Computed values

Q: What does r²SCAN give for a Ga atom (bonded to 4 O; 3.53 Å from the defect) at an O vacancy (charge +2; the missing O was bonded to 1 In and 2 Ga; nearest metals Ga at 2.4 Å, In at 2.5 Å, Ga at 2.9 Å, Ga at 2.9 Å and Ga at 3.3 Å) in amorphous In-Ga-Zn oxide (In:Ga:Zn = 1:4:1) (remark: not checked against measurements; a learned potential made the glass; without the cell's charged background, about 0.2 eV higher per unit of positive charge; with the core hole its sign may differ)?
A: The initial-state Ga 1s binding-energy shift (relative to its element's mean in the defect-free film) is -0.11 eV and the initial-state Ga 1s binding-energy shift (relative to the same atom without the defect) is 0.20 eV.